Calculated properties

SnIn2ZnP4 in I-42m, no. 121 by HSE → highest vibration at Γ, without the longitudinal shift, in HSE06 358 cm⁻¹, strength of the strongest infrared line in HSE06 1374 km/mol per formula unit, strength per volume of all the infrared lines in HSE06 14.74 km/mol per Å³, share of the strongest infrared line in the strength of all, in HSE06 48 %, frequency of the strongest infrared line in HSE06 306 cm⁻¹
ZnRh4Si2 in C2/m, no. 12 by r²SCAN → bulk modulus 163 GPa
InAl2P3 in Cc by HSE → calculated band gap 2.31 eV
Ti3CN2 in Immm, no. 71 by revTPSS → density 5.26 g/cm³, states at Fermi level 0.36 per eV per atom
Sc5Se8 in C2/m by r²SCAN+rVV10 → bulk modulus 49 GPa
Gd2EuSe4 in I-42d, no. 122 by r²SCAN → density 7.44 g/cm³, energy above competing phases 23 meV/atom, cohesive energy 5.09 eV/atom
MgZn3O4 in Cm by r²SCAN → lattice thermal conductivity in its best direction at 300 K by the Boltzmann equation in r2SCAN 32.00 W/(m K)
Ba2HgO2I2 in C2/m by HSEsol → static permittivity 9.8
Heusler Co2FeIn in Fm-3m by Meep, on r²SCAN → wire-grid extinction ratio at 248 nm 25.8 dB, wire-grid transmittance at 248 nm 44 %
Ga2SbP in I-42d by r²SCAN → lattice thermal conductivity in its best direction at 300 K by the Boltzmann equation in r2SCAN 29.30 W/(m K)
MgCaBaP2 in P3m1, no. 156 by HSE → calculated band gap 2.10 eV
ZnCo2Gd2 in Immm, no. 71, (112) surface plane by r²SCAN → surface energy 1.11 J/m2
chalcopyrite SnMgAs2 in I-42d, no. 122 by r²SCAN → lattice thermal conductivity along a at 300 K by the Boltzmann equation in r2SCAN 13.70 W/(m K), lattice thermal conductivity along b at 300 K by the Boltzmann equation in r2SCAN 13.70 W/(m K), lattice thermal conductivity along c at 300 K by the Boltzmann equation in r2SCAN 14.47 W/(m K), free path beyond which half of the heat is carried at 300 K by the Boltzmann equation in r2SCAN 295.0 nm, mean lattice thermal conductivity with one isotope of each element at 300 K by the Boltzmann equation in r2SCAN 14.24 W/(m K), share of the heat-carrying phonons' scattering that is by four-phonon collisions at 300 K by the Boltzmann equation in r2SCAN 10.0 %
CuTiSiAs in P4/nmm, no. 129 by GGA-PBEsol → bulk modulus 138 GPa
SnHgNa2Se4 in I-4, no. 82 by r²SCAN+rVV10 → bulk modulus 23 GPa
Cu2LiGe in Fm-3m, no. 225 by phonons alone in r²SCAN, at 300 K → mean free path of electrons at 300 K in r2SCAN, with any correction for spin-orbit coupling 14.2 nm, phonon-limited resistivity at 300 K in r2SCAN, with any correction for spin-orbit coupling 7.22 μΩ cm